Simulation summary

With r2SCAN+rVV10, we obtain for glassy Si0.5B0.45Ti0.05O1.775 (remark: a learned potential made the glass; the cells have voids) a Cahill–Pohl κ_min at 300 K of 0.92 W/mK, a high-temperature minimum thermal conductivity (Cahill model) of 1.0 W/mK, a longitudinal acoustic (LA) sound velocity vLA of 4.91 km s⁻¹ and a transverse acoustic velocity of 2.87 km s⁻¹.